First-principles data

According to r²SCAN, a hydrogen–scandium defect pair (H(i)–Sc(Hf)) in ordered Hf0.5Zr0.5O2 in Pc, monoclinic (ferroelectric orthorhombic phase with alternating (001) planes of Hf and Zr, q = -2) (remark: such values missed their lab check, which had only other elements) has an initial-state Zr 3d core-level binding energy shift relative to the pristine crystal for an atom 2.6 Å from the defect center of -0.56 eV and an initial-state Zr 3d core-level binding energy shift relative to the pristine crystal for an atom 5.2 Å from the defect center of -0.45 eV.

At the r²SCAN level, a titanium–hafnium defect pair (Ti(Zr)–Hf(Zr)) in monoclinic zirconium oxide in P21/c, monoclinic (charge state 0) (remark: such values missed their lab check, which had only other elements) shows an initial-state Zr 3d core-level binding energy shift relative to the pristine crystal for an atom 4.2 Å from the defect center of 0.11 eV, an initial-state Zr 3d core-level binding energy shift relative to the pristine crystal for an atom 4.5 Å from the defect center of -0.03 eV and an initial-state Zr 3d core-level binding energy shift relative to the pristine crystal for an atom 4.6 Å from the defect center of 0.02 eV.